Computed values

ZrV2C (Cmcm) | r2SCAN+SOC | calculated bandgap 0.00 eV
Sr2ScNbO6 (C2/m), shear strain of +2.4% between the [001] and [010] directions | GGA-PBEsol (remark: without LO-TO splitting) | highest phonon wavenumber at q = 0 (without LO–TO splitting) 806 1/cm
Cs3TeO4F (P-43m) | r²SCAN | mean atomic volume 26.2 Å3/atom
ordered Hf0.5Ti0.5SiO4 (C222), uniaxially strained by -2.25% along [010] | r2SCAN+D3(BJ)-ATM | strain energy per atom 3.803 meV per atom | uniaxial stress (+ tensile, − compressive) -5.083 GPa
BeO2 (Pa-3), +2% biaxial strain in the (001) plane, other dimensions held | GGA-PBEsol | lowest zone-centre optic mode frequency (negative when imaginary) 281.8 1/cm | mean clamped-ion dielectric constant 3.800 | static refractive index n(0) averaged over directions 1.949
HfSiCSn (R3m), in the GeSiCSn lattice | HSE | calculated bandgap 0.00 eV
Cs2RbCdF6 (C2/m) | GGA-PBEsol (remark: without LO-TO splitting) | highest phonon wavenumber at q = 0 (without LO–TO splitting) 398 1/cm
TiV2S3Se3 (P3m1) | SCAN | net spin moment 0.23 Bohr magnetons per atom
Zn2Ga2O5 (R3m) | GGA-PBEsol | elastic stiffness c13 111.9 GPa | elastic stiffness c33 294.3 GPa | elastic stiffness c44 49.75 GPa | polycrystalline Poisson's ratio ν (Hill average) 0.367 | longitudinal wave velocity of the polycrystalline aggregate 6.409 km/s | transverse sound velocity vt of the polycrystalline aggregate 2.937 km/s
ordered Mg0.5Cd0.5O (R-3m) | vdW-DF-cx | E_form -2.06 eV atom⁻¹
α-Ta2C | optB88-vdW | D(E) averaged from about 0.2 eV below to about 0.2 eV above EF 0.247 states/eV per atom
ordered In0.75Al0.25P (P3m1) | HISS+SOC | mean atomic volume 23.9 Å3/atom
Sr3Ca3CoCu2Al3 (Cm), at 2 GPa | HSE03+SOC | mean atomic volume 29.0 Å3/atom
MgTiPtPd (F-43m) | HSE12s | D(E) averaged from about 0.2 eV below to about 0.2 eV above EF 0.538 states/eV per atom | mean Fermi velocity ⟨vF⟩ 5.388 10⁵ m/s
BaHgSbH (P4/nmm), in the BaHgAsH lattice | GGA-PBEsol | average nearest-neighbour interatomic distance 2.738 Å | average of the 4 shortest interatomic distances from the Sb site 2.895 Å
GaAlBP3 (P3m1), external pressure of 8 GPa | GGA-PBEsol (remark: without LO-TO splitting) | highest phonon wavenumber at q = 0 (without LO–TO splitting) 742 1/cm